HSE predicts that Ga on As's site next to a vacancy of As in zinc-blende GaAs (F-43m) (charge 0, spin 1/2, about C1 symmetry, nucleus: As with 4 Ga at 2.45 to 2.50 Å, 4.12 Å from the atom with the most spin) (remark: the isotropic part lacks core polarization; in a test radical the isotropic part was over 25% off the all-electron value) has a ⁷⁵As principal hyperfine coupling constant of smallest magnitude of 41.9 MHz, a principal HFCC A(⁷⁵As), intermediate in magnitude of 44.2 MHz and a ⁷⁵As principal hyperfine coupling constant of largest magnitude of 111 MHz.